With rigid-ion Morse (force field), we obtain for cubic CaSiO3 perovskite (Pm-3m) (+3% biaxial strain in the (110) plane) an elastic strain energy of 25.83 meV atom⁻¹ and a mean biaxial stress (tension positive) of 13.62 GPa.
With DFT-PBEsol, we obtain for BeMg3SeTeS2 (Cm, monoclinic) (-0.8% strain applied along the [010] axis) a calculated direct band gap of 2.427 eV.